{"formula": "Al4Cu(10-11) slab", "sg": "R-3m", "case": "9.7 Å thin film", "xc": "r²SCAN", "work function Φ [eV]": 4.2}
{"formula": "full-Heusler SnNi2Hf(110) slab", "case": "11.0 Å thin film", "xc": "optB86b-vdW", "work function Φ [eV]": 4.4}
{"formula": "TiHfSi(010) slab", "sg": "Pnma", "case": "9.1 Å thin film", "xc": "GGA-PBEsol", "work function Φ [eV]": 3.8}
{"formula": "Al2CuPt2Ti(110) slab", "sg": "P2/m", "case": "7.5 Å thin film", "xc": "HSEsol", "work function Φ [eV]": 4.2}
{"formula": "Cu2AgPt(110) slab", "sg": "P4/mmm", "case": "5.9 Å thin film", "xc": "r2SCAN+SOC", "work function Φ [eV]": 4.9}
{"formula": "RuTa8(100) slab", "sg": "I4/mmm", "case": "9.7 Å thin film", "xc": "GGA-PBEsol", "work function Φ [eV]": 4.0}
{"formula": "TaHf2S3Te3", "case": "bismuth-on-tellurium substitution (site 2 of 3) in a sheet, site fraction 1/9", "xc": "r2SCAN-L", "remark": "doubtful", "work function Φ [eV]": 4.5}
{"formula": "NiVGe(100) slab", "sg": "P21/m", "case": "10.9 Å thin film", "xc": "N12", "work function Φ [eV]": 4.0}
{"formula": "IrLaMgGe2", "case": "(100)-oriented film, film thickness ~12 Å", "xc": "GGA-PBEsol", "work function Φ [eV]": 3.7}
{"formula": "NiSi(100) slab", "sg": "Pmmn", "case": "7.4 Å thin film", "experiment": "NiSi (Pnma): work function = 4.84 eV (approximate value)", "xc": "r²SCAN", "work function Φ [eV]": 5.0}
{"formula": "ZnCoFe(110) slab", "sg": "I4mm", "case": "10.1 Å thin film", "xc": "GGA-PBEsol", "work function Φ [eV]": 5.0}
{"formula": "YCu4", "sg": "I4/mmm", "case": "(001) surface, 4.4 Å film", "xc": "r²SCAN", "work function Φ [eV]": 3.3}
{"formula": "AlAu8(100) slab", "sg": "C2/m", "case": "17.6 Å thin film", "xc": "GGA-PBEsol", "work function Φ [eV]": 4.9}
{"formula": "Sr2TiPtO6", "sg": "I4/m", "case": "(100) surface, 8.2 Å film", "xc": "GGA-PBEsol", "work function Φ [eV]": 5.4}
{"formula": "LaZn2In", "case": "(001) film, about 8 Å thick (on the ordered crystal's own axes), with Cd for the outermost In", "xc": "BEEF-vdW", "work function Φ [eV]": 3.9}
{"formula": "CdCN2(10-10) slab", "sg": "R-3m", "case": "4.1 Å thin film", "xc": "GGA-PBEsol", "work function Φ [eV]": 5.3}
{"formula": "YGa3Al2", "sg": "P-3m1", "case": "(11-20) surface, 6.8 Å film", "xc": "r²SCAN", "work function Φ [eV]": 3.9}
{"formula": "RhSr2BaO5(010) slab", "sg": "Immm", "case": "5.9 Å thin film", "xc": "optPBE-vdW", "work function Φ [eV]": 3.8}
{"formula": "BiNi2LaAs(100) slab", "sg": "P4/nmm", "case": "4.4 Å thin film", "xc": "HSE", "remark": "doubtful: the cells may differ in a second way, such as a distortion that only some of them made, so their differences needn't come from the stated change", "work function Φ [eV]": 4.1}
{"formula": "TlMg2(10-10) slab", "sg": "P-62m", "case": "7.0 Å thin film", "xc": "GGA-PBEsol", "work function Φ [eV]": 3.9}
{"formula": "Zr3N2(11-20) slab", "sg": "R3m", "case": "9.6 Å thin film", "xc": "MVS", "work function Φ [eV]": 3.3}
{"formula": "VWMo2Si8", "sg": "Cmm2", "case": "(010) surface, 11.7 Å film", "xc": "HISS+SOC", "work function Φ [eV]": 4.6}
{"formula": "V8W", "sg": "I4/mmm", "case": "(100) surface, 8.9 Å film", "xc": "r²SCAN", "work function Φ [eV]": 3.7}
{"formula": "MgIrZn", "case": "(110) film, about 9 Å thick, with In for the outermost Mg", "xc": "HSE", "work function Φ [eV]": 4.6}
{"formula": "AlPtLu(001) slab", "sg": "Pnma", "case": "11.5 Å thin film", "xc": "HSE", "work function Φ [eV]": 3.4}
{"formula": "La3FeGa3Ge2", "sg": "P-62m", "case": "(10-10) surface, 12.3 Å film", "xc": "N12", "work function Φ [eV]": 2.5}
{"formula": "Ni8Ir2Fe(100) slab", "sg": "C2/m", "case": "12.3 Å thin film", "xc": "HISS", "remark": "doubtful: the run may have ended in a false, metastable or unconverged electronic or spin state", "work function Φ [eV]": 4.5}
{"formula": "Ru2Ta(001) slab", "sg": "I41/amd", "case": "12.0 Å thin film", "xc": "GGA-PBEsol", "work function Φ [eV]": 4.9}
{"formula": "SnPt2Y(10-10) slab", "sg": "P63/mmc", "case": "3.9 Å thin film", "xc": "SOGGA", "work function Φ [eV]": 3.9}
{"formula": "InAg2Mg8(010) slab", "sg": "Imm2", "case": "21.3 Å thin film", "xc": "GGA-PBEsol", "work function Φ [eV]": 3.7}
{"formula": "Sr2CoPtO6", "sg": "I4/m", "case": "(100) surface, 10.5 Å film", "xc": "DFT-LDA", "work function Φ [eV]": 5.3}
{"formula": "Co2Zr3Mg(110) slab", "sg": "P4/mmm", "case": "6.5 Å thin film", "xc": "HSE", "remark": "doubtful", "work function Φ [eV]": 3.6}